double perovskite MgLa2GeO6, at 10 GPa by PBE0 → calculated smallest valence-to-conduction band gap at the same k-point 6.896 eV